Calculated properties

Crystal, Space group, System, Functional, Remark, Result
BaHfSi₃O₉, P6̄c2, self-trapped hole, DFT-r2SCAN, -, trapping energy 0.79 eV; level above valence band 2.19 eV; distortion energy 1.40 eV; hopping barrier 0.19 eV
Sr₂Pd, Pnma, "(101) facet, top layer Sr, then Pd and, on the other side, top layer Sr, then SrPd", DFT-r2SCAN, -, mean surface energy 0.40 J/m²; mean tensile surface stress averaged over directions 1.0 N/m
AgAlSeS, I212121, "(011) surface, ending in S over Al, from the bulk band edges", DFT-HSE06, -, electron affinity 4.06 eV
MgAlF5, Immm, "(101) surface, ending in half a plane of AlF2 over F, from the bulk band edges", DFT-HSE06, -, ionization energy 10.84 eV
orthorhombic CaZrO₃, Pnma, "(100) facet, top layer 2 O, then CaO, from the bulk band edges", DFT-HSE06, -, electron affinity 1.80 eV
quartz-type GeO₂, -, Ge-site Hf, PBE0, -, transition level above valence band (+1/0) 0.59 eV
CdAl₄As₄Se, R3m, "Se-site F, Δμ at the growth limit of lowest defect ΔHf", r²SCAN with HSE06 band edges, further charges may be stable, formation energy with Fermi level at valence band top (charge +1) 0.23 eV; formation energy with Fermi level at valence band top (charge 0) 1.42 eV; formation energy with Fermi level at valence band top (charge -1) 2.40 eV
Ca₃Bi₂Te₆, R3̄m, "(0001) facet, top layer Te, then Bi", r²SCAN+rVV10, -, cleavage energy 18.0 meV/Å²; tensile surface stress averaged over directions 0.1 N/m